compound & symmetry & system & method & remark & result & experiment \\
\hline
Cs6CuAgO2 & P-6m2 & -1.5% biaxial strain in the (0001) plane, other dimensions held & r²SCAN & - & mean distance to the closest neighbouring atom 3.048 Å; smallest first-neighbour distance of oxygen 2.819 Å; distance from oxygen to the furthest atom in its first coordination sphere 2.819 Å & - \\
NaSbSeTe & - & 2D sheet, uniaxially strained by -2.4% along a shortest lattice vector & PBEsol & - & transverse in-plane strain ε$_{trans}$ 1.282 % & - \\
Ca2SeSO2 & R3m & - & r²SCAN & doubtful: it includes the strain energy of another functional's geometry & heat of formation -1.86 eV atom⁻¹ & - \\
HfTiCl8 & P2 & - & PET-OMat-S+D3(BJ) (machine-learned potential) & - & heat of formation -1.99 eV atom⁻¹ & - \\
MnFe$_{2}$Al & I4/mmm, tetragonal & - & LDA & - & largest atomic spin magnetic moment 2.034 μ_B & - \\
Sr$_{2}$MnCoO$_{6}$ & P4/mmm, tetragonal & - & AM05 & doubtful: it includes the strain energy of another functional's geometry & heat of formation -2.07 eV atom⁻¹ & - \\
In$_{2}$PAs & P$\bar{4}$m2, tetragonal & (001) biaxial strain, ε$_{∥}$ = +2.4%, ε$_{⊥}$ = 0 & PBE+D3 & - & strain energy 11.63 meV atom⁻¹; average in-plane stress (tensile positive) 2.660 GPa & - \\
NiAs-type VS & P63/mmc & - & MS2 & doubtful: it includes the strain energy of another functional's geometry & heat of formation -0.91 eV atom⁻¹ & formation enthalpy = -188 kJ/mol (B8, 298 K) \\
ZrTi$_{2}$Mo$_{2}$N$_{5}$ & C2/m, monoclinic & -1% (001) biaxial strain & PET-OMat-S (machine-learned potential) & - & strain energy 3.912 meV atom⁻¹; average in-plane stress (tensile positive) -6.154 GPa & - \\
Cu$_{2}$SnP$_{2}$Cl$_{2}$ & Fmm2, orthorhombic & in the Cu$_{2}$GeP$_{2}$Cl$_{2}$ lattice & PBE & - & DOS within ~0.2 eV of E$_{F}$ 0.348 states/eV per atom & - \\
GeCSi2O8 & P3 & at 15 GPa & r²SCAN & - & CBM effective mass 0.70 m_0 & - \\
ScGaO3 & C2/m & - & PBE & doubtful & reciprocal of the direction-averaged inverse hole effective mass 2.050 m_0 & - \\